Calculated properties

Task: estimate the HSE06 result for C(O)-C(O) in alpha-aluminum(III) oxide in No. 167 (charge -1, spin 1/2, about C1 symmetry, nucleus: Al with 5 O at 1.81 to 2.12 Å and 1 C at 1.99 Å, 1.99 Å from the atom with the most spin) (remark: the isotropic part lacks core polarization).
Answer: isotropic ²⁷Al hyperfine coupling a 13.9 MHz and axial ²⁷Al hyperfine coupling b (A∥ = a + 2b) 3.05 MHz

Task: estimate the DD-PBE0 on HSE06 geometries result for Na on Al's site in wurtzite AlN in P63mc (charge 0, spin 1, about Cs symmetry, nucleus: Al with 4 N at 1.87 to 1.88 Å, 1.88 Å from the atom with the most spin, mean of 2 alike) (remark: the isotropic part lacks core polarization).
Answer: isotropic ²⁷Al hyperfine coupling a -14.6 MHz and axial ²⁷Al hyperfine coupling b (A∥ = a + 2b) 0.51 MHz